Q: What does r²SCAN ΔSCF on r²SCAN+rVV10 geometries give for a surface Ga atom (bonded to 3 O, and to S of the adsorbate; 0.1 Å below the adsorbate-free surface's top heavy atom) beside intact adsorbed EtSH on clean (010) surface of β-Ga2O3 (surface coverage 0.73 nm⁻²) (remark: its lab check passed, but had no case like this; the surface is metastable, as it has a lower form; at best metastable, as a reacted form is lower)?
A: The Ga 2p3/2 relative binding energy (substrate line set to zero) is -0.17 eV, the Ga 2p3/2 BE shift from the substrate line (initial-state part only) is 0.03 eV and the Ga 2p3/2 core-level shift from the substrate line (final-state part only) is -0.20 eV.